According to PBE, Sn₆GeC₉ [No. 160] has a calculated E_g of 0.00 eV.

According to PBEsol, GaAlAs2 [P3m1] (+1% biaxial strain in the (0001) plane) has a V/N of 23.3 Å^3/atom.

According to PBE, InGa₂PAs₂ [No. 119] has a V/N of 25.0 Å^3/atom.

According to rev-vdW-DF2, NbMo3Se2Te6 [Cm] (remark: doubtful) has a DOS near E_F (about ±0.4 eV) of 0.329 states/eV per atom.

At the PBEsol level, Bi₂Sb [No. 12] (+2% uniaxial strain along [001], other dimensions held) (remark: doubtful) shows a DOS near E_F (about ±0.2 eV) of 0.108 states/eV per atom.

At the r2SCAN+D4 level, In₂Ga₂SSe₃ [No. 156] shows a V/N of 26.3 Å^3/atom.

At the rev-vdW-DF2 level, HfSSe [No. 156] (+1.5% uniaxial strain along [1-100]) shows an E(ε) − E(0) of 2.087 meV atom⁻¹ and an axial stress under uniaxial loading (tensile positive) of 1.917 GPa.

According to PBE, CaBeCoGe₂ [No. 129] has an enthalpy of formation of -0.32 eV/atom.